Calculated properties

Calculations on an N atom (bonded to 2 C and Si) of gaseous (dimethylamino)silane (SiH3(NMe2)) (one molecule in free space) with CCSD(T) with a fixed core hole on r2SCAN+rVV10 geometries yield a N 1s binding energy shift relative to N bonded to 3 H in gas-phase NH₃ of -1.22 eV.
Calculations on an N atom (bonded to 4 Ga at 1.95 to 1.97 Å; 3.2 Å from the defect's centre; 3.4 Å into the GaN from the interface) at an N vacancy (charge +1; 4.4 Å into the GaN from the interface) in a stack of SiO2 on GaN(1-100) with HSE06 ΔSCF (remark: atoms' shifts narrowly missed their lab check; one small model of the interface) yield a N 1s binding energy shift with respect to the same atom without the defect of 0.45 eV.
With HSE06 ΔSCF on r2SCAN+rVV10 geometries, we obtain for an N atom (in a molecule with no bond to the surface; bonded to 3 C; accepting an H bond from O; one of 2 alike) of intact adsorbed tetramethylethylenediamine on α-cristobalite SiO₂ (101) with silanol number α_OH = 4.9 nm⁻² (single silanols) (0.61 nm⁻² coverage) (remark: not checked against measurements) a core-level N 1s binding-energy shift (relative to N bonded to 3 C in gaseous tmeda) of 1.27 eV.
With HSE06 ΔSCF on r2SCAN geometries, we obtain for the yttrium–nitrogen complex (YLa–NO) in hexagonal lanthanum(III) oxide (charge -1, on the O site with 6 La at 2.73 Å, atom: N with 1 Y at 2.60 Å, 5 La at 2.64 to 2.79 Å and 6 O at 3.10 to 3.23 Å, part of the defect) (remark: such values missed their lab check) a ΔE_B(N 1s) relative to N_O (q = -1) of -0.07 eV.
Calculations on an N atom (bonded to 3 Si at 1.73 to 1.74 Å; 2.8 Å from the defect's centre; 3.7 Å into the amorphous Si3N4 from the other interface) at an N vacancy (charge 0; spin moment 1 μB; 4.3 Å into the amorphous Si3N4 from the interface) in a stack of Si₃N₄-covered Si(001) with r2SCAN ΔSCF on HSE06 geometries (remark: atoms' shifts narrowly missed their lab check; one small model of the interface; the mean of any spin-split line) yield a N 1s binding energy shift with respect to the same atom without the defect of 0.01 eV.
With r2SCAN ΔSCF on HSE06 geometries, we obtain for an N atom (bonded to 1 H at 1.03 Å, 2 Si at 1.90 to 1.91 Å and 1 Ga at 2.12 Å; 4.0 Å from the defect's centre; 1.4 Å into the amorphous Si3N4 from the interface at the metal face (0001) of Al0.25Ga0.75N) at a Ga dangling bond (backed by three N) (charge +1; 1.1 Å into the Al0.25Ga0.75N from the interface at the metal face (0001) of Al0.25Ga0.75N) in a stack of Si₃N₄/Al₀.₂₅Ga₀.₇₅N (polar faces) (remark: atoms' shifts narrowly missed their lab check; one small model of the interface) a N 1s binding energy shift with respect to the same atom without the defect of 0.47 eV.
With PBEsol ΔSCF on r2SCAN+rVV10 geometries, we obtain for an N atom (in C8H25N4Zr; bonded to H, 2 C and Zr) of reacted Zr(NMe2)4 (turned into C8H25N4Zr (with H from the slab, on O)) on a-Al₂O₃ with OH coverage of 7.2 nm⁻² (0.45 nm⁻² coverage) (remark: not checked against measurements; one small patch, and a learned potential made the glass; the surface is metastable, as it has a lower form; other products may be lower) a nitrogen 1s binding energy minus that of nitrogen bonded to 2 carbon atoms and one zirconium atom in gaseous Zr(NMe2)4 of 1.42 eV.
With PBEsol ΔSCF on r2SCAN+rVV10 geometries, we obtain for an N atom (in C6H6N; bonded to H and C, and to Si of the surface) of reacted aniline (split into C6H6N (on Si) and H (on N)) on bare β-Si3N4(10-10) (coverage 0.76 per nm²) (remark: not checked against measurements; other products may be lower) a N 1s core-electron binding energy shift ΔCEBE relative to N with 2 H and C as bonded neighbours in aniline vapour of -0.23 eV.
With PBEsol ΔSCF on r2SCAN+rVV10 geometries, we obtain for an N atom (bonded to 2 C and Zr; accepting an H bond from O; one of 2 alike) of intact adsorbed ZrCp(NMe2)3 on hydroxylated monoclinic HfO2(-111), with 2.3 terminal OH and 2.3 bridging OH per nm² (coverage 0.76 per nm²) (remark: not checked against measurements) a N 1s BE shift relative to the average over 3 N atoms with 2 C and one Zr neighbor in free ZrCp(NMe2)3 molecules of 0.28 eV.
With PBEsol ΔSCF on r2SCAN+rVV10 geometries, we obtain for an N atom (bonded to 2 C and Si) of intact adsorbed SiH2(NEt2)2 on bare monoclinic ZrO2(-111) (coverage 0.75 per nm²) (remark: not checked against measurements) a ΔE_B(N 1s) vs. N bonded to 2 C and Si in gas-phase SiH2(NEt2)2 of -0.48 eV.
With r2SCAN ΔSCF, we obtain for the zirconium–nitrogen complex (ZrSc–NO) in bixbyite scandium(III) oxide (charge -2, on the Sc site with 6 O at 2.08 to 2.16 Å, atom: N with 3 Sc at 2.07 to 2.10 Å and 1 Zr at 2.10 Å, part of the defect) (remark: such values missed their lab check) a ΔE_B(N 1s) relative to N_O (q = -1) of 0.07 eV, an initial-state contribution to the N 1s core-level shift relative to substitutional N on the O site in charge state -1 of 0.11 eV and a final-state contribution to the N 1s core-level shift relative to N on the O site in charge state -1 of -0.04 eV.
With PBEsol ΔSCF on r2SCAN+rVV10 geometries, we obtain for an N atom (in C10H31N5Ta, which has no bond to the surface; bonded to 2 C and Ta; N-C 1.44 to 1.45 Å, N-Ta 2.02 Å) of reacted Ta(NMe2)5 (turned into C10H31N5Ta (with H from the slab, with no bond to the surface)) on Ru(0001), with a full layer of H in fcc hollows (coverage 0.99 per nm²) (remark: not checked against measurements; other products may be lower; the hole is probably overscreened in this small cell; a charge-transfer final state, so the main line may lie higher) a core-level N 1s binding-energy shift (relative to N bonded to 2 C and Ta in gaseous Ta(NMe2)5, a mean over 5 such atoms, after adding the adsorbate-free surface's work function) of 1.50 eV.